| compound | space group | case | method | remark | result |
|---|---|---|---|---|---|
| As1 B1 Ga1 P1 | #160 | - | BEEF-vdW | - | computed minimum vertical band gap 1.053 eV |
| Cd3Zn3S2Te4 | Pm | - | Stillinger-Weber (force field) | without LO-TO splitting | highest Γ-point phonon frequency 402 cm⁻¹ |
| carbon diselenide (CSe<sub>2</sub>) | #60 | - | PET-OMat-S+D3(BJ) (machine-learned potential) | - | ΔH<sub>f</sub> 0.7 eV per atom |
| Pd2SiS6 | C2/m | - | DFT (PBEsol) | - | harmonic mean of the directional hole effective masses 1.103 m₀ |
| C3 Nb3 Ta1 | #160 | - | MS2 | - | DOS near E<sub>F</sub> (about ±0.2 eV) 0.381 states/eV per atom |
| Mg5 Zr4 | #139 | (110) in-plane biaxial strain of -2% | WC | - | DOS near E<sub>F</sub> (about ±0.2 eV) 0.739 states/eV per atom |
| B2 TiIr | - | - | v2-sregTM | doubtful | ⟨v<sub>F</sub>⟩ 2.863 10⁵ m/s |
| indium selenide bromide (InSeBr) | #156 | - | optB88-vdW | doubtful | harmonic mean of the directional hole effective masses 0.505 m₀ |